First-principles data

According to revTPSS, tellurium tetrachloride (space group C2/c, #15) (remark: it relaxed far from the starting structure) has an E_f of -0.64 eV per atom. In experiments on it, the formation enthalpy is -77.4 kcal/mol, or -0.671 eV/atom (298 K).

At the vdW-DF3-opt2 level, rock-salt CsF (space group Fm-3m) shows an E_f of -2.81 eV per atom. When it is measured, the formation enthalpy is -131.5 kcal/mol (298 K).